Na2SbH (Cmcm)
functional: G₀W₀@r2SCAN (with r2SCAN's spin-orbit coupling added)
theoretical direct bandgap Eg,dir (G0W0 with SOC): 2.37 eV
lowest direct bandgap relative to the fundamental bandgap (one-shot GW with spin-orbit interaction): 0.06 eV

Ca(IO3)2 (P21)
functional: G₀W₀@r2SCAN (with r2SCAN's spin-orbit coupling added)
theoretical direct bandgap Eg,dir (G0W0 with SOC): 6.33 eV
lowest direct bandgap relative to the fundamental bandgap (one-shot GW with spin-orbit interaction): 0.03 eV

Cd3PI3 (Pmm2)
functional: G₀W₀@r2SCAN (with r2SCAN's spin-orbit coupling added)
theoretical direct bandgap Eg,dir (G0W0 with SOC): 2.51 eV
lowest direct bandgap relative to the fundamental bandgap (one-shot GW with spin-orbit interaction): 0.00 eV

damaraite (Pb3O2(OH)Cl)
functional: G₀W₀@r2SCAN (with r2SCAN's spin-orbit coupling added)
theoretical direct bandgap Eg,dir (G0W0 with SOC): 3.42 eV
lowest direct bandgap relative to the fundamental bandgap (one-shot GW with spin-orbit interaction): 0.00 eV

KAuO2 (Cmcm)
functional: G₀W₀@r2SCAN (with r2SCAN's spin-orbit coupling added)
theoretical direct bandgap Eg,dir (G0W0 with SOC): 4.47 eV
lowest direct bandgap relative to the fundamental bandgap (one-shot GW with spin-orbit interaction): 0.44 eV

Rb2SiH6 (Fm-3m)
functional: G₀W₀@r2SCAN (with r2SCAN's spin-orbit coupling added)
theoretical direct bandgap Eg,dir (G0W0 with SOC): 5.27 eV
lowest direct bandgap relative to the fundamental bandgap (one-shot GW with spin-orbit interaction): 0.42 eV

Na3As7 (R3m)
functional: G₀W₀@r2SCAN (with r2SCAN's spin-orbit coupling added)
theoretical direct bandgap Eg,dir (G0W0 with SOC): 0.96 eV
lowest direct bandgap relative to the fundamental bandgap (one-shot GW with spin-orbit interaction): 0.00 eV

InNbF6 (R-3)
functional: G₀W₀@r2SCAN (with r2SCAN's spin-orbit coupling added)
theoretical direct bandgap Eg,dir (G0W0 with SOC): 5.56 eV
lowest direct bandgap relative to the fundamental bandgap (one-shot GW with spin-orbit interaction): 0.00 eV

RbCl3 (I4/mcm)
functional: G₀W₀@r2SCAN (with r2SCAN's spin-orbit coupling added)
theoretical direct bandgap Eg,dir (G0W0 with SOC): 5.09 eV
lowest direct bandgap relative to the fundamental bandgap (one-shot GW with spin-orbit interaction): 0.00 eV

ZnHBr (P212121)
functional: G₀W₀@r2SCAN (with r2SCAN's spin-orbit coupling added)
theoretical direct bandgap Eg,dir (G0W0 with SOC): 6.37 eV
lowest direct bandgap relative to the fundamental bandgap (one-shot GW with spin-orbit interaction): 0.17 eV

Cs2LiNbO4 (Cmc21)
functional: G₀W₀@r2SCAN (with r2SCAN's spin-orbit coupling added)
theoretical direct bandgap Eg,dir (G0W0 with SOC): 6.86 eV
lowest direct bandgap relative to the fundamental bandgap (one-shot GW with spin-orbit interaction): 0.01 eV

LiBS2 (I-42d)
functional: G₀W₀@r2SCAN
theoretical direct bandgap Eg,dir (G0W0 with SOC): 4.03 eV
lowest direct bandgap relative to the fundamental bandgap (one-shot GW with spin-orbit interaction): 0.00 eV

NbO(PO4) (Cc)
functional: G₀W₀@r2SCAN (with r2SCAN's spin-orbit coupling added)
theoretical direct bandgap Eg,dir (G0W0 with SOC): 5.75 eV
lowest direct bandgap relative to the fundamental bandgap (one-shot GW with spin-orbit interaction): 0.13 eV

MgAl2Se4 (R-3m)
functional: G₀W₀@r2SCAN (with r2SCAN's spin-orbit coupling added)
theoretical direct bandgap Eg,dir (G0W0 with SOC): 2.75 eV
lowest direct bandgap relative to the fundamental bandgap (one-shot GW with spin-orbit interaction): 0.00 eV

Bi(NH2)S (Immm)
functional: G₀W₀@r2SCAN (with r2SCAN's spin-orbit coupling added)
theoretical direct bandgap Eg,dir (G0W0 with SOC): 1.19 eV
lowest direct bandgap relative to the fundamental bandgap (one-shot GW with spin-orbit interaction): 0.00 eV

KNa5Te3 (I-4m2)
functional: G₀W₀@r2SCAN (with r2SCAN's spin-orbit coupling added)
theoretical direct bandgap Eg,dir (G0W0 with SOC): 3.70 eV
lowest direct bandgap relative to the fundamental bandgap (one-shot GW with spin-orbit interaction): 0.00 eV

Te2SeO7 (Pmn21)
functional: G₀W₀@r2SCAN (with r2SCAN's spin-orbit coupling added)
theoretical direct bandgap Eg,dir (G0W0 with SOC): 5.30 eV
lowest direct bandgap relative to the fundamental bandgap (one-shot GW with spin-orbit interaction): 0.12 eV

NaSrBiF6 (Imm2)
functional: G₀W₀@r2SCAN (with r2SCAN's spin-orbit coupling added)
theoretical direct bandgap Eg,dir (G0W0 with SOC): 7.75 eV
lowest direct bandgap relative to the fundamental bandgap (one-shot GW with spin-orbit interaction): 0.41 eV